| Crystal | System | Theory | Remark | Stable charge state q for all Fermi levels in the 4H-SiC gap [e] |
|---|---|---|---|---|
| C on Si's site near the interface of SiO2 on 4H-SiC(1-100) | 1.3 Å into the amorphous SiO2 from interface 1, at a site bonded to 4 O | HISS | one site in one model; shallow levels aren't counted | 0.00 |